DFT results

| Crystal | Space group | Case | Theory | Remark | Result |
|---|---|---|---|---|---|
| La3ScO6 | Amm2 | (010) surface, 9.3 Å film | HSE12s+SOC | - | calculated band gap 3.9 eV |
| PPu2Sb | P4/mmm | - | PET-OMat-S (machine-learned potential) | - | V/N 27 Å3/atom |
| MoRhTi3 | Cmcm | - | PET-MAD-S 1.6 (machine-learned potential) | - | lowest Γ-point phonon frequency excluding acoustic modes (imaginary reported as negative) 112.4 cm⁻¹ |
| AgMnO2 | C2/m | - | SCAN+rVV10 | not the ground state | max. atomic spin moment m_s 3.695 μB |